First-principles data

When TaMo2 (space group I4/mmm) is calculated with r2SCAN meta-GGA, the net magnetization is 0.00 Bohr magnetons per atom.